Simulation summary

| formula | symmetry | case | theory | calculated band-gap energy [eV] |
|---|---|---|---|---|
| SrBiBS4 | C2/m | -2.4% biaxial strain in the (100) plane | DFT-HSE06 | 2.42 |